Computed values

Q: What does RPBE//rev-vdW-DF2 give for Ru(chd)(CO)3 adsorbed on Ru(0001) precovered with 10.1 H per nm² (1.59 nm² cell, chd: 1,3-cyclohexadiene) (remark: the same calculation in rev-vdW-DF2 missed its lab check on clean surfaces; the search may have missed a lower arrangement of the layer)?
A: The adsorption energy (negative if bound) is -0.49 eV and the change in adsorption energy from the clean surface (positive if weaker) is 0.71 eV.

Q: What does RPBE//rev-vdW-DF2 give for SiH2Cl2 adsorbed on Co/Si-terminated CoSi2(110) (remark: the same calculation in rev-vdW-DF2 missed its lab check; some starts fell apart, so it may be short-lived)?
A: The adsorption energy (negative if bound) is 0.17 eV and the formation energy (against HCl(g), SiH4(g) and H2(g)) is -1.25 eV.

Task: estimate the r2SCAN+rVV10//rev-vdW-DF2 result for H2O adsorbed on Si-terminated C54-TiSi2(111) (remark: the same calculation in rev-vdW-DF2 missed its lab check).
Answer: adsorption energy (negative if bound) -0.42 eV

Task: estimate the r2SCAN+rVV10 result for tBuOH adsorbed on bare Co(0001) (undissociated, 1.19 molecules/nm²) (remark: this method missed its lab check).
Answer: adsorption energy (negative if bound) -0.87 eV

Q: What does RPA@PBEsol//r2SCAN+rVV10 give for SiCl4 on GaN(0001) with the top Ga atoms 75% OH- and 25% H2O-covered (undissociated, 0.95 molecules/nm²) (remark: not checked against measurements; partly dissociated, with a bond stretched by over 18%; the slab has an unscreened polarization field; the surface is metastable, as it has a lower form; at best metastable, as a reacted form is lower in r2SCAN+rVV10; a bond of the surface opens)?
A: The adsorption energy (negative if bound) is -0.27 eV.

Q: What does rev-vdW-DF2//r2SCAN+rVV10 give for OH adsorbed on hydroxylated bixbyite Y2O3(111), with 3.1 bridging OH per nm² (coverage 0.52 per nm², intact) (remark: not checked against measurements; the gap nearly closes, so it's sensitive to the cell and method)?
A: The adsorption energy (negative if bound) is -2.15 eV.

Q: What does vdW-DF2 give for phenol adsorbed on bare Mo(110) (undissociated, 0.89 molecules/nm²) (remark: the same calculation in r2SCAN+rVV10 missed its lab check)?
A: The adsorption energy (negative if bound) is -0.95 eV.

Task: estimate the RPBE//rev-vdW-DF2 result for SiCl2 adsorbed on Rh(111) precovered with 15.9 Si per nm² (1.01 nm² cell) (remark: the same calculation in rev-vdW-DF2 missed its lab check on clean surfaces).
Answer: adsorption energy (negative if bound) -1.12 eV and change in adsorption energy from the clean surface (positive if weaker) 1.41 eV

Q: What does r2SCAN+rVV10//rev-vdW-DF2 give for adsorbed C2H2 on Pt(111) (remark: the same calculation in rev-vdW-DF2 missed its lab check)?
A: The adsorption energy (negative if bound) is -3.07 eV and the formation energy (against CH4(g) and H2(g)) is 1.84 eV.

Task: estimate the HSE06-D3//r2SCAN+rVV10 result for PF5 adsorbed on α-cristobalite SiO2(101) with 4.9 × 10¹⁴ single silanols per cm² (undissociated, 0.61 molecules/nm²) (remark: the same calculation in r2SCAN+rVV10 missed its lab check; at best metastable, as a reacted form is lower in r2SCAN+rVV10).
Answer: adsorption energy (negative if bound) -0.52 eV

Task: estimate the rev-vdW-DF2//r2SCAN+rVV10 result for XeF2 on hydroxyl-covered monoclinic HfO2 (-111) with μ1-OH, bridging OH and H2O densities of 2.3, 2.3 and 2.3 nm⁻², respectively (undissociated, 0.76 molecules/nm²) (remark: not checked against measurements; at best metastable, as a reacted form is lower in r2SCAN+rVV10).
Answer: adsorption energy (negative if bound) -0.47 eV

Task: estimate the r2SCAN+rVV10//rev-vdW-DF2 result for MoF6 on Si-terminated tetragonal MoSi2(112) with 19.4 preadsorbed Mo atoms per nm² (in-plane cell area 1.24 nm²) (remark: the same calculation in rev-vdW-DF2 missed its lab check on clean surfaces; the surface itself rearranges; the layer rearranges into a lower form than its reference; an adsorbed state may be short-lived).
Answer: adsorption energy (negative if bound) -6.16 eV